An O atom (bonded to 1 In, 1 Ga and 1 Zn at 1.83 to 2.09 Å) (the higher in coupling of 2 such) in amorphous InGaZnO4 of low density (4.75 g/cm³) (defect-free, quenched sample 7) was studied in r2SCAN with semicore states (remark: such values missed their lab check; a learned potential made the glass), where its electric quadrupole coupling constant C_Q of the O-17 nucleus equals 5.16 MHz.